DFT results

Ru2CoAgAl4 (R-3m); SevenNet-0 (machine-learned potential); bulk modulus 165 GPa
B2S3 (R-3c); rev-vdW-DF2; effective mass of electrons 0.35 m_0